DFT results

amorphous mixed oxide of indium, gallium and zinc in the atomic proportions 3:2:1, O atom (bonded to 3 In and 1 Zn; to 3 In and 2 Zn without the defect; 2.19 Å from the defect) at an O vacancy holding one H (charge +1; as H on metal; the missing O was bonded to 2 In, 1 Ga and 1 Zn; nearest metals Ga at 1.8 Å, Zn at 2.1 Å, In at 2.2 Å, In at 2.5 Å and In at 3.4 Å) / r2SCAN meta-GGA (remark: not checked against measurements; a learned potential made the glass; without the cell's charged background, about 0.2 eV higher per unit of positive charge; with the core hole its sign may differ) / initial-state O 1s core-level binding energy shift relative to the O average in the defect-free film 0.11 eV / initial-state contribution to the O 1s binding energy shift, referenced to the same atom with no defect present 0.55 eV